Calculated properties

Task: estimate the DFT (PBE) result for ZnSnN$_{2}$ (space group P3m1, no. 156) (remark: without LO-TO splitting).
Answer: ω$_{max}$(Γ) 597 cm-1